First-principles data

formula  symmetry  method  G [GPa]  tensile modulus [GPa]  negative ratio of transverse to axial strain  ρ [g cm⁻³]  K [GPa]  A^U
Hf4S  P2/c  r2SCAN  64.9  165  0.27  11.7  122  0.69
Er2Cu2In  P4/mbm  r2SCAN  37.2  96.8  0.30  9.45  81.8  0.30
Sc10In3Te3  P-62m  r2SCAN  46.8  116  0.24  5.27  72.4  0.06
C14H12N4PbS2  Pc  r²SCAN+rVV10  7.8  19.6  0.26  2.16  11.8  3.1